Computed values

* α-quartz SiO2, interstitial silver, minimum-energy configuration at every charge state: DFT-r2SCAN (remark: a doubtful state; not checked against measurements) ε(1−/1+) − Ev 4.72 eV, shift per unit pressure of the (+1/-1) defect level measured from the valence band edge, ET − EV 82 meV/GPa, pressure coefficient of EC − ε(+1/-1) 12 meV/GPa